Computed values

DFT-r2SCAN run on Na2V3SeS6 (Amm2) finished: electron effective mass along [100] = 0.26 m_e, electron effective mass along the b axis = 2.0 m_e, conduction-band effective mass along c = 2.5 m_e